| Compound | Space group | Case | Theory | Remark | Result |
|---|---|---|---|---|---|
| Ga5In3P7As | Cm | neutral P-on-Ga antisite (site 2 of 5), 32-atom cell, from the pure elements | r2SCAN+SOC | doubtful: it includes the strain energy of another functional's geometry | formation energy 2.54 eV |
| TiHfB4 | I-4m2 | - | DFT (PBEsol) | without LO-TO splitting | highest zone-center phonon 916 cm⁻¹ |
| GaRh3 | - | (111)-cut slab, about 13 Å thick | DFT (r2SCAN) | - | work function 4.96 eV |
| Ca2K2PAs | P4mm | substitutional Si on the As site, 1 in 4 | DFT (PBEsol) | - | substitution energy 2.84 eV |
| ZnCoBa2N | P4/mmm | substitutional Al on the Zn site, 1 in 6 | r2SCAN+rVV10 | - | density of states within about 0.4 eV of the Fermi level 0.601 states/eV per atom |
| D022 TaAl3 | I4/mmm | Au substituting for Al (site 1 of 2), 1 in 27 | hybrid DFT (HSE06) | - | substitution energy 0.81 eV |
| Mo3Nb2Ta | Cmm2 | substitutional vanadium on the Ta site, 1 in 4 | DFT (r2SCAN) | - | density of states within about 0.4 eV of the Fermi level 0.723 states/eV per atom |
| double perovskite RhLa2MgO6 | - | - | DFT (r2SCAN) | - | magnetic moment 0.10 μB per atom |
| Mn2NbZr | Fm-3m | substitutional W on the Nb site, 1 in 8 | BEEF-vdW | doubtful: it includes the strain energy of another functional's geometry | substitution energy 0.16 eV |
| Sr2RuGa6 | P-3 | Hg substituting for Ga, 1 in 18 | HSEsol | - | density of states within about 0.4 eV of the Fermi level 0.325 states/eV per atom |
| Al2Ga2Se3S2 | Cm | - | hybrid DFT (HSE06) | - | density of states within about 0.4 eV of the Fermi level 0.178 states/eV per atom |
| In8PAs6Sb | Fmm2 | - | TM | doubtful: the k-points may have missed a band edge, or a crossing of bands | calculated gap between filled and empty levels 0.028 eV |
| AlMn2O6(10-10) | P-31m | 16.3 Å film | optPBE-vdW | - | work function 6.29 eV |
| HfMnF6 | R-3 | - | CHGNet 0.3.0 (machine-learned potential) | - | shear modulus (Hill average) 12.19 GPa; Young's modulus (Hill average) 30.44 GPa; elastic constant C11 33.14 GPa; elastic constant C12 4.56 GPa; elastic constant C13 18.50 GPa; elastic constant C33 44.60 GPa |
| ScGeBiTe4 | R3m | isolated sheet, 1 layer | DFT-LDA | doubtful | ionization energy 5.82 eV |
| Ag2GeTe3(110) | Cmc21 | 13.2 Å film | HISS | - | ionization energy 5.76 eV |